DFT results

## lead cadmium tin sulfide Pb₂Cd₃SnS₆ (space group P3m1)
M06-SX results
calculated smallest direct gap: 1.199 eV

## PtAu3Cu2Al10 (space group Amm2)
DFT-PBEsol results
density of states within about 0.4 eV of the Fermi level: 0.322 states/eV per atom

## intermetallic Nb₅W₄ (space group P-3m1)
DFT-PBEsol results
volume: 16.5 Å³/atom

## L21 Ni₂CuSn, ε_biax = -1% in the (111) plane
hybrid DFT (HSE06) results
density of states within about 0.2 eV of the Fermi level: 0.363 states/eV per atom
mean Fermi velocity: 9.176 10⁵ m/s
energy relative to the unstrained cell: 2.615 meV/atom
mean in-plane stress, positive in tension: -3.295 GPa